{"compound": "Sr2MgP2", "space_group": "Cmc21", "method": "DFT-HSE06", "formation energy [eV per atom]": -1.16}
{"compound": "CsPb intermetallic", "space_group": "P42/nmc", "method": "DFT-r2SCAN", "net magnetic moment [μB per atom]": 0.00}
{"compound": "La3Ni10H17 (lanthanum nickel hydride)", "space_group": "P-31m", "method": "DFT-PBEsol", "formation energy [eV per atom]": -0.40}
{"compound": "CsLaCu2Se4 (cesium lanthanum copper selenide)", "space_group": "Pc", "method": "r2SCAN+rVV10", "energy above competing phases [meV/atom]": 101}
{"compound": "Lu2HgSe4 (lutetium mercury selenide)", "space_group": "Fd-3m", "method": "r2SCAN+rVV10", "bulk modulus [GPa]": 62}
{"compound": "GeMo2Si3N8", "space_group": "P3m1", "system": "gap: HSE06, wavelength: 589, thickness: 500", "method": "r2SCAN with independent particles and HSE06's gap", "electronic permittivity by independent particles": 7.40}
{"compound": "CsK2P (cesium potassium phosphide)", "space_group": "Fm-3m", "method": "DD-RSH-CAM with spin-orbit coupling", "calculated band gap [eV]": 2.38}
{"compound": "BeCO3", "space_group": "Pna21", "method": "DFT-PBE", "density [g/cm³]": 2.08, "energy above competing phases [meV/atom]": 44, "cohesive energy [eV/atom]": 6.05}